Computed values

DFT (LDA) predicts that CrCu3 [Pmmn] (+2% biaxial strain in the (001) plane) has a calculated band gap Eg of 0.00 eV.

BLYP predicts that zinc blende CoN (+2% biaxial strain in the (110) plane) has a V/N of 10.2 Å3/atom.

rigid-ion Morse (force field) predicts that BaLi2O2 [I41/amd] has an elastic stiffness c44 of 14.48 GPa, a VRH Poisson's ratio of 0.323, an aggregate compressional wave velocity VP of 4.486 km s⁻¹, a polycrystalline shear wave velocity of 2.292 km s⁻¹ and a Debye temperature (elastic) of 301.7 K.

DFT (r2SCAN) gives CsRb2CdF5 [Immm] an onset energy of strong light absorption (abs. coeff. 10/μm) of 6.659 eV, a reflectance at 589 nm of 4.050 %, a 589 nm refractive index of 1.504, an extinction coefficient k at 589 nm of 0.000, a 193 nm refractive index of 1.732 and an extinction coefficient k at 193 nm of 0.109.

DFT (PBEsol) predicts that CsRbLi2GeO4 [P-1] has a calculated band gap Eg of 3.75 eV.

MACE-MPA-0 (machine-learned potential) gives Ru4Ni5 [I4/mmm] an elastic stiffness c44 of 134.8 GPa, a VRH Poisson's ratio of 0.288, an aggregate compressional wave velocity VP of 6.019 km s⁻¹, a polycrystalline shear wave velocity of 3.282 km s⁻¹ and a Debye temperature (elastic) of 470.7 K.

hybrid DFT (HSE06) predicts that MgHgS2 [Cm] has a calculated lowest direct band-gap energy E_dir of 2.070 eV.

PET-OMAD-S (machine-learned potential) gives Ta3W13 [Amm2] a lowest ω_opt(Γ) (< 0 if imaginary) of 120.6 cm⁻¹.

DFT (r2SCAN) gives gurimite (Ba3V2O8) a directionally averaged hole effective mass (harmonic mean) of 2.293 m₀.

MS0 predicts that LiTmNiSn [F-43m] has a calculated band gap Eg of 0.00 eV.

BLYP+SOC gives Ru2PtNiAl4 [P4mm] a DOS near EF (about ±0.2 eV) of 0.391 states/eV per atom.

OFR2 gives Ti6RhPd [Pm-3] (remark: doubtful: the average over energy may be far from the value at the Fermi level itself, and can even change the other way) a DOS near EF (about ±0.2 eV) of 1.411 states/eV per atom.

DFT (PBEsol) predicts that YSi3 [Pm-3m] has a DOS near EF (about ±0.4 eV) of 0.424 states/eV per atom, a G_VRH of 54.87 GPa, an aggregate Young's modulus Y (VRH) of 137.6 GPa, a VRH Poisson's ratio of 0.254, an aggregate compressional wave velocity VP of 6.292 km s⁻¹ and a polycrystalline shear wave velocity of 3.615 km s⁻¹.

hybrid DFT (HSE06) predicts that Rb2Al2Se3S [P1] (at 4 GPa) has a calculated band gap Eg of 4.13 eV.

DFT (PBEsol) gives Ta3Mo5 [Imm2] a DOS near EF (about ±0.2 eV) of 0.487 states/eV per atom.

hybrid DFT (HSE06) gives Fe4PdPtB4 [P4/m] (spins alternating (001) planes) a net spin moment of 0.00 Bohr magnetons per atom.

WC gives TaRuGe [P-6m2] an elastic stiffness c13 of 107.1 GPa, an elastic stiffness c33 of 410.9 GPa, an elastic stiffness c44 of 63.33 GPa, a VRH Poisson's ratio of 0.333, an aggregate compressional wave velocity VP of 5.247 km s⁻¹ and a polycrystalline shear wave velocity of 2.627 km s⁻¹.

PBEsol+SOC predicts that Pu [Fm-3m] (remark: not the ground state) has a net spin moment of 3.71 Bohr magnetons per atom.

DFT (r2SCAN) gives MgCdHg2Se4 [P3m1] (-2% biaxial strain in the (0001) plane) a length of lattice vector a of 4.245 angstrom, a lattice parameter c of 28.71 angstrom, a density of 6.329 g/cc, a mean NN distance of 2.624 angstrom, a smallest first-neighbour distance of magnesium of 2.570 angstrom and a largest Mg–ligand distance in the first coordination shell of 2.583 angstrom.

DFT (r2SCAN) predicts that In5AgSeS7 [R3m] has a V/N of 23.5 Å3/atom.

RS-DDH predicts that TlNiAlF6 [P312] (+3.6% biaxial strain in the (0001) plane) has a highest spin magnetic moment among all atomic sites of 1.829 μB.

PET-OMat-S (machine-learned potential) predicts that AgMnO2 [P-1] has a V/N of 13.2 Å3/atom.

DFT (PBEsol) predicts that Ir6LiAl5 [Cmmm] (+1% uniaxial strain along [001]) has a V/N of 13.2 Å3/atom.

In the lab, unstrained Sr3Ti2O7 (layered perovskite, I4/mmm) shows a band gap of 3.2 eV. DFT (r2SCAN) gives Ruddlesden–Popper Sr3Ti2O7 [I4/mmm] (-0.75% biaxial strain in the (100) plane) a calculated band gap Eg of 2.35 eV.